At the ωB97X-D3(BJ) level, the gas-phase addition RuO4 + H2S → RuO3(OH)(SH) shows a Ru Hirshfeld charge (first reactant) of 1.07 e, a r(H-S) for the reacting bond of reactant 2 of 1.34 Å and a Mayer bond order of the reacting H-S bond in the second reactant of 0.99.
According to ωB97X-D3(BJ), the gas-phase oxygen transfer Ru(CH3)Cp(CO) + N2O → RuO(CH3)Cp(CO) + N2 has a Ru Hirshfeld charge (first reactant) of 0.32 e, a r(N-O) for the reacting bond of reactant 2 of 1.18 Å, a Mayer bond order of the reacting N-O bond in the second reactant of 1.74 and a Hirshfeld partial charge on N at the reaction site of the second reactant of 0.22 e.